According to rMS-RPBEl, δ-Al3Ni2 (sheared by +1.5% between the [1-100] and [0001] axes) has a density of states within about 0.2 eV of the Fermi level of 0.262 states/eV per atom, an energy relative to the unstrained cell of 0.851 meV/atom and a shear stress of 1.359 GPa.
At the PBEsol level, W2MoCo3 intermetallic (Pmm2) (+1.2% isotropic strain within the (010) plane) shows a density of states within about 0.2 eV of the Fermi level of 1.149 states/eV per atom, an energy relative to the unstrained cell of 2.712 meV/atom and a mean in-plane stress, positive in tension of 2.813 GPa.
According to PBEsol, Ti3MoIr4 intermetallic (R-3m) has a density of states within about 0.2 eV of the Fermi level of 0.743 states/eV per atom.
At the PBEsol level, V2CoGa intermetallic (Immm) (sheared by +3.38% between the [001] and [010] axes) shows a density of states within about 0.2 eV of the Fermi level of 0.888 states/eV per atom, a mean Fermi velocity of 2.519 10⁵ m/s, an energy relative to the unstrained cell of 3.745 meV/atom and a shear stress of 2.901 GPa.
According to PBEsol, BaTaO3 (Pm-3m) has a density of states within about 0.2 eV of the Fermi level of 0.229 states/eV per atom, a shear modulus (Hill average) of 99.92 GPa, a Young's modulus (Hill average) of 256.3 GPa, an elastic constant C11 of 388.3 GPa, an elastic constant C12 of 100.2 GPa and an elastic constant C44 of 77.93 GPa.
At the AM05 level, C2Cu4GeSc2Si (Amm2) shows a density of states within about 0.2 eV of the Fermi level of 0.418 states/eV per atom.
At the r²SCAN+SOC level, CoAu2In2 intermetallic (P3m1) shows a density of states within about 0.2 eV of the Fermi level of 0.496 states/eV per atom, a largest spin moment on one atom of 1.641 μB and a largest orbital moment on one atom, in size of 0.078 μB.
According to LDA, chromium (Cr) (Im-3m) (ε_biax = +1% in the (001) plane, all other strains zero) has a density of states within about 0.2 eV of the Fermi level of 0.692 states/eV per atom, a mean Fermi velocity of 5.392 10⁵ m/s, an energy relative to the unstrained cell of 4.856 meV/atom and a mean in-plane stress, positive in tension of 6.911 GPa.
According to LDA (VWN), Sc2AsSb (R-3m) has a density of states within about 0.2 eV of the Fermi level of 0.196 states/eV per atom and a mean Fermi velocity of 6.371 10⁵ m/s.
At the HSE06 level, YSc2Au3 intermetallic (P4/mmm) shows a density of states within about 0.2 eV of the Fermi level of 0.463 states/eV per atom.
According to HSE06+D3(BJ), ZrTe2 (P63mc) (+3.6% uniaxial strain along [11-20]) has a density of states within about 0.2 eV of the Fermi level of 0.130 states/eV per atom.
According to WC, Sc4Co2NiZn intermetallic (R-3m) (+4.5% [1-100] uniaxial strain) has a density of states within about 0.2 eV of the Fermi level of 0.729 states/eV per atom.
At the r2SCAN level, MgCu4Sn (F-43m) (-2.25% uniaxial strain along [001]) shows a density of states within about 0.2 eV of the Fermi level of 0.141 states/eV per atom, an energy relative to the unstrained cell of 3.347 meV/atom and a uniaxial stress, positive in tension of -3.273 GPa.
At the HSE12 level, CoIn2Ni2 intermetallic (I4mm) shows a density of states within about 0.2 eV of the Fermi level of 0.215 states/eV per atom, a spin polarisation near the Fermi level of 2.82 % and a largest spin moment on one atom of 1.819 μB.
According to LDA, PtPd2Zn6 intermetallic (C2/m) (ε_biax = -2.25% in the (001) plane, all other strains zero) has a density of states within about 0.2 eV of the Fermi level of 0.255 states/eV per atom.
According to vdW-DF3-opt2, Mg2Au5P2 (P4/mmm) has a density of states within about 0.2 eV of the Fermi level of 0.276 states/eV per atom.